Computed values

Task: estimate the r²SCAN result for orthorhombic AgCa (No. 63).
Answer: calculated density 4.58 g/cm3, energy of cohesion 2.78 eV atom⁻¹ and total density of states (TDOS) at EF 0.622 per eV per atom

Task: estimate the r²SCAN result for MgNiCu (Imma).
Answer: net spin moment 0.00 μB per atom